Calculated properties

sulvanite-type copper vanadium telluride (space group P4̄3m), temperature: 600, carriers: electrons, doping: 19
functional: r2SCAN meta-GGA
AMSET electron mobility along the second-best axis at 600 K: 10 cm²/(V s)
relative contribution of polar optical phonons to electron scattering in the pure crystal at 600 K: 85 %
polar optical phonon scattering rate of electrons in the pure crystal at 600 K: 53.4 per ps
AMSET carrier mobility at an n-type doping level of 10¹⁹ cm⁻³ and T = 600 K: 7 cm²/(V s)
electrical conductivity σ calculated with AMSET for 10¹⁹ cm⁻³ electron doping at 600 K: 11 S/cm
AMSET-calculated best-axis power factor (PF) at 600 K, maximized over electron concentration: 38.7 μW/(cm K²)